Calculated properties

formula & symmetry & functional & result \\
\hline
CdYb$_2$Sb$_2$ & Cmc2$_1$, #36 & r2SCAN+rVV10 & intraband plasma frequency 1.08 eV; Fermi velocity v$_F$ (rms) 2.46 ×10⁵ m/s; ρ·λ 125 ×10⁻¹⁶ Ω m²; ω$_p$,min 0.76 eV; max. plasma freq. 1.52 eV; ρλ product along the best axis 80.1 ×10⁻¹⁶ Ω m² \\
Ga$_4$Zn$_3$IrCa$_2$ & P$\bar{4}$m2, #115 & r2SCAN & intraband plasma frequency 5.22 eV; Fermi velocity v$_F$ (rms) 7.06 ×10⁵ m/s; ρ·λ 13.5 ×10⁻¹⁶ Ω m²; ω$_p$,min 3.27 eV; max. plasma freq. 5.96 eV; ρλ product along the best axis 10.5 ×10⁻¹⁶ Ω m² \\
IrCo$_3$Hf$_2$ & R$\bar{3}$m, #166 & r2SCAN & intraband plasma frequency 2.73 eV; Fermi velocity v$_F$ (rms) 2.71 ×10⁵ m/s; ρ·λ 20.6 ×10⁻¹⁶ Ω m²; ω$_p$,min 2.42 eV; max. plasma freq. 2.87 eV; ρλ product along the best axis 19.6 ×10⁻¹⁶ Ω m² \\
IrNiSr$_2$Ge$_2$ & Ibam, #72 & r2SCAN+rVV10 & intraband plasma frequency 2.84 eV; Fermi velocity v$_F$ (rms) 3.97 ×10⁵ m/s; ρ·λ 25.7 ×10⁻¹⁶ Ω m²; ω$_p$,min 2.44 eV; max. plasma freq. 3.44 eV; ρλ product along the best axis 17.8 ×10⁻¹⁶ Ω m² \\
Al$_3$AuHf$_4$ & Pmm2, #25 & r2SCAN & intraband plasma frequency 4.15 eV; Fermi velocity v$_F$ (rms) 4.31 ×10⁵ m/s; ρ·λ 13.2 ×10⁻¹⁶ Ω m²; ω$_p$,min 2.37 eV; max. plasma freq. 5.81 eV; ρλ product along the best axis 7.18 ×10⁻¹⁶ Ω m² \\
PtRhRuV & Pmmm, #47 & r2SCAN & intraband plasma frequency 5.52 eV; Fermi velocity v$_F$ (rms) 5.89 ×10⁵ m/s; ρ·λ 10.0 ×10⁻¹⁶ Ω m²; ω$_p$,min 5.09 eV; max. plasma freq. 6.12 eV; ρλ product along the best axis 8.22 ×10⁻¹⁶ Ω m² \\
Ga$_3$AuCa$_2$ & Fmmm, #69 & r2SCAN & intraband plasma frequency 4.84 eV; Fermi velocity v$_F$ (rms) 6.95 ×10⁵ m/s; ρ·λ 15.8 ×10⁻¹⁶ Ω m²; ω$_p$,min 4.16 eV; max. plasma freq. 5.94 eV; ρλ product along the best axis 10.2 ×10⁻¹⁶ Ω m² \\
Sc3Hf2Zr3 & Immm & r2SCAN & intraband plasma frequency 3.41 eV; Fermi velocity v$_F$ (rms) 2.60 ×10⁵ m/s; ρ·λ 12.3 ×10⁻¹⁶ Ω m²; ω$_p$,min 2.96 eV; max. plasma freq. 4.03 eV; ρλ product along the best axis 10.9 ×10⁻¹⁶ Ω m² \\
Sc2TaIr9 & P4/mmm & r2SCAN & intraband plasma frequency 5.23 eV; Fermi velocity v$_F$ (rms) 4.11 ×10⁵ m/s; ρ·λ 8.53 ×10⁻¹⁶ Ω m²; ω$_p$,min 4.80 eV; max. plasma freq. 5.43 eV; ρλ product along the best axis 7.80 ×10⁻¹⁶ Ω m² \\
AuPtMgY & F$\bar{4}$3m, #216 & r2SCAN & intraband plasma frequency 7.02 eV; Fermi velocity v$_F$ (rms) 8.48 ×10⁵ m/s; ρ·λ 8.91 ×10⁻¹⁶ Ω m² \\
Sr2Ag4InSn3 & P-4m2 & r2SCAN & intraband plasma frequency 5.03 eV; Fermi velocity v$_F$ (rms) 7.67 ×10⁵ m/s; ρ·λ 15.3 ×10⁻¹⁶ Ω m²; ω$_p$,min 4.33 eV; max. plasma freq. 5.34 eV; ρλ product along the best axis 13.4 ×10⁻¹⁶ Ω m² \\
Pd$_8$Mg & I4/mmm, #139 & r2SCAN & intraband plasma frequency 5.36 eV; Fermi velocity v$_F$ (rms) 3.55 ×10⁵ m/s; ρ·λ 7.66 ×10⁻¹⁶ Ω m²; ω$_p$,min 5.27 eV; max. plasma freq. 5.55 eV; ρλ product along the best axis 7.34 ×10⁻¹⁶ Ω m² \\
Ti$_3$Zr$_3$Ge$_2$Si & P$\bar{6}$2m, #189 & r2SCAN & intraband plasma frequency 2.43 eV; Fermi velocity v$_F$ (rms) 2.68 ×10⁵ m/s; ρ·λ 23.9 ×10⁻¹⁶ Ω m²; ω$_p$,min 1.83 eV; max. plasma freq. 3.32 eV; ρλ product along the best axis 12.6 ×10⁻¹⁶ Ω m² \\
Al$_7$Rh$_4$La$_3$ & C2/m, #12 & r2SCAN & intraband plasma frequency 3.36 eV; Fermi velocity v$_F$ (rms) 4.02 ×10⁵ m/s; ρ·λ 18.7 ×10⁻¹⁶ Ω m²; ω$_p$,min 2.20 eV; max. plasma freq. 4.37 eV; ρλ product along the best axis 11.9 ×10⁻¹⁶ Ω m² \\
Ga$_2$Au$_3$Cu$_4$ & C2/m, #12 & r2SCAN & intraband plasma frequency 6.69 eV; Fermi velocity v$_F$ (rms) 9.68 ×10⁵ m/s; ρ·λ 11.1 ×10⁻¹⁶ Ω m²; ω$_p$,min 6.17 eV; max. plasma freq. 7.25 eV; ρλ product along the best axis 9.93 ×10⁻¹⁶ Ω m² \\
Mn$_3$SeI$_7$ & P3m1, #156 & r2SCAN+U+rVV10 & intraband plasma frequency 1.23 eV; Fermi velocity v$_F$ (rms) 1.66 ×10⁵ m/s; ρ·λ 62.6 ×10⁻¹⁶ Ω m²; ω$_p$,min 1.15 eV; max. plasma freq. 1.27 eV; ρλ product along the best axis 61.1 ×10⁻¹⁶ Ω m² \\
AgNi$_8$Y$_3$ & R3m, #160 & r2SCAN & intraband plasma frequency 2.72 eV; Fermi velocity v$_F$ (rms) 2.51 ×10⁵ m/s; ρ·λ 18.3 ×10⁻¹⁶ Ω m²; ω$_p$,min 2.62 eV; max. plasma freq. 2.77 eV; ρλ product along the best axis 17.6 ×10⁻¹⁶ Ω m² \\
CrW$_5$Ta$_6$ & Immm, #71 & r2SCAN & intraband plasma frequency 4.71 eV; Fermi velocity v$_F$ (rms) 5.00 ×10⁵ m/s; ρ·λ 12.0 ×10⁻¹⁶ Ω m²; ω$_p$,min 4.37 eV; max. plasma freq. 5.03 eV; ρλ product along the best axis 10.8 ×10⁻¹⁶ Ω m² \\
Mn$_4$AgLa$_3$O$_{12}$ & P2, #3 & r2SCAN+U & intraband plasma frequency 3.01 eV; Fermi velocity v$_F$ (rms) 5.82 ×10⁵ m/s; ρ·λ 32.3 ×10⁻¹⁶ Ω m²; ω$_p$,min 2.95 eV; max. plasma freq. 3.05 eV; ρλ product along the best axis 31.3 ×10⁻¹⁶ Ω m² \\
Al$_{14}$ZnSi & Amm2, #38 & r2SCAN & intraband plasma frequency 8.92 eV; Fermi velocity v$_F$ (rms) 11.7 ×10⁵ m/s; ρ·λ 7.75 ×10⁻¹⁶ Ω m²; ω$_p$,min 8.64 eV; max. plasma freq. 9.45 eV; ρλ product along the best axis 7.42 ×10⁻¹⁶ Ω m² \\
Ru$_6$Nb$_5$Zr & P2/m, #10 & r2SCAN & intraband plasma frequency 3.65 eV; Fermi velocity v$_F$ (rms) 3.76 ×10⁵ m/s; ρ·λ 15.6 ×10⁻¹⁶ Ω m²; ω$_p$,min 3.19 eV; max. plasma freq. 3.92 eV; ρλ product along the best axis 13.2 ×10⁻¹⁶ Ω m² \\
TiMn3Pt12 & P4/mmm & r2SCAN & intraband plasma frequency 4.19 eV; Fermi velocity v$_F$ (rms) 3.71 ×10⁵ m/s; ρ·λ 11.6 ×10⁻¹⁶ Ω m²; ω$_p$,min 3.82 eV; max. plasma freq. 4.37 eV; ρλ product along the best axis 10.7 ×10⁻¹⁶ Ω m² \\
Fe14ZnGe & Cmmm & r2SCAN & intraband plasma frequency 4.50 eV; Fermi velocity v$_F$ (rms) 4.52 ×10⁵ m/s; ρ·λ 13.4 ×10⁻¹⁶ Ω m²; ω$_p$,min 4.14 eV; max. plasma freq. 4.84 eV; ρλ product along the best axis 10.6 ×10⁻¹⁶ Ω m² \\
Ni8Ge2As & C2/m & r2SCAN & intraband plasma frequency 3.70 eV; Fermi velocity v$_F$ (rms) 3.27 ×10⁵ m/s; ρ·λ 12.5 ×10⁻¹⁶ Ω m²; ω$_p$,min 2.92 eV; max. plasma freq. 4.22 eV; ρλ product along the best axis 10.1 ×10⁻¹⁶ Ω m² \\
AuCu$_2$Pd & I4/mmm, #139 & r2SCAN & intraband plasma frequency 7.01 eV; Fermi velocity v$_F$ (rms) 10.2 ×10⁵ m/s; ρ·λ 10.4 ×10⁻¹⁶ Ω m²; ω$_p$,min 6.63 eV; max. plasma freq. 7.70 eV; ρλ product along the best axis 8.66 ×10⁻¹⁶ Ω m² \\
ZnRhMg$_2$Sr & P4/mmm, #123 & r2SCAN & intraband plasma frequency 4.62 eV; Fermi velocity v$_F$ (rms) 6.57 ×10⁵ m/s; ρ·λ 17.6 ×10⁻¹⁶ Ω m²; ω$_p$,min 4.56 eV; max. plasma freq. 4.64 eV; ρλ product along the best axis 15.8 ×10⁻¹⁶ Ω m² \\
Cu$_2$Y$_2$Si & C2/c, #15 & r2SCAN & intraband plasma frequency 2.38 eV; Fermi velocity v$_F$ (rms) 2.63 ×10⁵ m/s; ρ·λ 25.0 ×10⁻¹⁶ Ω m²; ω$_p$,min 2.13 eV; max. plasma freq. 2.79 eV; ρλ product along the best axis 19.5 ×10⁻¹⁶ Ω m² \\
CaIrAl2 & Cmcm & r2SCAN & intraband plasma frequency 4.58 eV; Fermi velocity v$_F$ (rms) 6.25 ×10⁵ m/s; ρ·λ 15.6 ×10⁻¹⁶ Ω m²; ω$_p$,min 2.14 eV; max. plasma freq. 5.48 eV; ρλ product along the best axis 11.3 ×10⁻¹⁶ Ω m² \\
BaPt2Al2 & P21/c & r2SCAN & intraband plasma frequency 2.50 eV; Fermi velocity v$_F$ (rms) 3.57 ×10⁵ m/s; ρ·λ 30.2 ×10⁻¹⁶ Ω m²; ω$_p$,min 1.95 eV; max. plasma freq. 3.05 eV; ρλ product along the best axis 23.2 ×10⁻¹⁶ Ω m² \\
Y3BiSe2 & P-3m1 & r2SCAN+rVV10 & intraband plasma frequency 3.55 eV; Fermi velocity v$_F$ (rms) 5.49 ×10⁵ m/s; ρ·λ 23.1 ×10⁻¹⁶ Ω m²; ω$_p$,min 2.83 eV; max. plasma freq. 3.86 eV; ρλ product along the best axis 19.6 ×10⁻¹⁶ Ω m² \\
Fe2CoRhP2 & Pmc21 & r2SCAN & intraband plasma frequency 1.93 eV; Fermi velocity v$_F$ (rms) 1.82 ×10⁵ m/s; ρ·λ 27.1 ×10⁻¹⁶ Ω m²; ω$_p$,min 1.51 eV; max. plasma freq. 2.30 eV; ρλ product along the best axis 18.8 ×10⁻¹⁶ Ω m² \\
PtCaP & Pmc2$_1$, #26 & r2SCAN & intraband plasma frequency 0.50 eV; Fermi velocity v$_F$ (rms) 1.97 ×10⁵ m/s; ρ·λ 402 ×10⁻¹⁶ Ω m²; ω$_p$,min 0.39 eV; max. plasma freq. 0.56 eV; ρλ product along the best axis 327 ×10⁻¹⁶ Ω m² \\